r²SCAN predicts that LaZn3O4 (space group P-43m) has a calculated density of 5.764 g/cm3, an avg. NN distance r$_{NN}$ of 2.081 angstrom, a unit-cell edge length a of 4.862 angstrom, an average distance from Zn to its 4 nearest neighbors of 2.051 angstrom and an average distance from La to its 4 nearest neighbors of 2.292 angstrom.